Calculated properties

formula; system; functional; magnetic moment summed over the atomic spheres of the SiCl at 9.83 fs [Bohr magnetons]; magnetic moment summed over the atomic spheres of the SiCl at 20.48 fs [Bohr magnetons]; magnetic moment summed over the atomic spheres of the SiCl at 34.36 fs [Bohr magnetons]; magnetic moment summed over the atomic spheres of the SiCl at 51.15 fs [Bohr magnetons]; magnetic moment summed over the atomic spheres of the SiCl at 69.59 fs [Bohr magnetons]; magnetic moment summed over the atomic spheres of the SiCl at 93.03 fs [Bohr magnetons]
initially bare Si(100), with buckled dimers (p(2×2)), then modified (added Cl: 3.4 per nm²); recoil ejection of SiCl from the surface, kick along the outward normal to the group SiCl as a whole, which has 3 Si-Si bonds to the surface and whose Si lies 1.94 Å below the highest atom, 1.18 nm² cell at 0 K, one trajectory after a recoil of 9.252 eV; r2SCAN molecular dynamics; 0.00; 0.00; 0.00; 0.00; 0.02; 0.12